When SnPt<sub>2</sub>SrSb [P4/nmm, No. 129] is calculated with r2SCAN, the formation energy is -0.87 eV/atom.

We ran r2SCAN on EuNaBO<sub>3</sub> [C2/m, No. 12] and found that its formation energy is -2.71 eV/atom.

We ran r2SCAN+rVV10 on PbRb<sub>2</sub>Br<sub>3</sub>Cl [Immm, No. 71] and found that its formation energy is -1.63 eV/atom.

We ran r2SCAN on Hf2AsN [R3m] and found that its formation energy is -1.42 eV/atom.

When Al<sub>2</sub>Co<sub>3</sub>Ti [Cmmm, No. 65] is calculated with r2SCAN, the formation energy is -0.54 eV/atom.

When HoAl2 [Fd-3m] is calculated with r2SCAN, the formation energy is -0.59 eV/atom.

When In<sub>5</sub>Mg<sub>6</sub> [Cmmm, No. 65] is calculated with r2SCAN, the formation energy is -0.08 eV/atom.

When ScPTe [Pmm2, No. 25] is calculated with r2SCAN+rVV10, the formation energy is -1.06 eV/atom.

When PdTaTi<sub>2</sub> [P4/mmm, No. 123] is calculated with r2SCAN, the formation energy is -0.32 eV/atom.

When RhKRbF<sub>6</sub> [P3m1, No. 156] is calculated with r2SCAN, the formation energy is -2.46 eV/atom.

We ran r2SCAN on Zn<sub>3</sub>Pt<sub>4</sub>CaSr<sub>2</sub> [P-4m2, No. 115] and found that its formation energy is -0.76 eV/atom.

When Pd<sub>2</sub>YCa [Fm-3m, No. 225] is calculated with r2SCAN, the formation energy is -0.78 eV/atom.

We ran r2SCAN on BaZnGa2Si [Imm2] and found that its formation energy is -0.40 eV/atom.

We ran r2SCAN on Heusler TmAu2In [Fm-3m] and found that its formation energy is -0.78 eV/atom.

When AuAg<sub>4</sub>La [F-43m, No. 216] is calculated with r2SCAN, the formation energy is -0.28 eV/atom.

We ran r2SCAN+U on KPuTiO6 [P-31c] and found that its formation energy is -2.56 eV/atom.